We ran HSE06+BSE on monoclinic C6H7NO3 in P21/m, no. 11 (at p = 1.5 GPa) and found that its E_B of the lowest-lying direct exciton is 2.167 eV.